First-principles data

Ar(100) on hexagonal Si<sub>3</sub>N<sub>4</sub>(10-10), lattice match 2 by r2SCAN+rVV10 with HSE06 band edges -> VBO (Ar − Si<sub>3</sub>N<sub>4</sub>) -3.63 eV, CBO (Ar − Si<sub>3</sub>N<sub>4</sub>) 0.989 eV
Tc<sub>2</sub>ScSiC (No. 63) by r²SCAN -> E<sub>form</sub> -0.54 eV per atom